Calculated properties

With HSE, we obtain for CaMnSiS4 (Ama2) a calculated bandgap of 3.61 eV. Calculations on NaO2Ta (P6_3/mmc, no. 194) with HSE yield a calculated bandgap of 2.31 eV. With HSE, we obtain for AgNbS2 (R3m, no. 160) a calculated bandgap of 0.00 eV. Calculations on BaW6Te6 (P-6) with r2SCAN+rVV10 yield a calculated bandgap of 0.00 eV. Calculations on PbPdTi (P-4m2, no. 115) with G0W0 with spin-orbit coupling yield a calculated bandgap of 0.27 eV. With GW (G0W0 from r2SCAN), we obtain for NdO4Ta (P2/c, no. 13) (start: r²SCAN) (remark: 4f levels left out) a calculated bandgap of 6.18 eV. With HSE, we obtain for NbRaSe4Ta (Pbcm, no. 57) a calculated bandgap of 0.82 eV. Calculations on RuSiSe (P21/c) with r²SCAN yield a calculated bandgap of 0.58 eV. With HSE, we obtain for Ge2IrPtTaTi (R3m, no. 160) a calculated bandgap of 1.71 eV. With r2SCAN+D3, we obtain for SeTe2 (C2, no. 5) a calculated bandgap of 0.58 eV. With rev-vdW-DF2, we obtain for B2OS2 (P-3m1, no. 164) a calculated bandgap of 3.18 eV. With r2SCAN+rVV10, we obtain for S3ScSi (R-3, no. 148) a calculated bandgap of 1.41 eV. With HSE, we obtain for Fe2Ge3 (P-4c2, no. 116) a calculated bandgap of 0.15 eV. Calculations on F12Ga4H4N (I-43m, no. 217) with r²SCAN yield a calculated bandgap of 0.00 eV. Calculations on AgHoS2 (R-3m, no. 166) with HSE (remark: 4f levels left out) yield a calculated bandgap of 2.98 eV. Calculations on K2BaNi3O6 (P-1) with r2SCAN+U yield a calculated bandgap of 0.86 eV.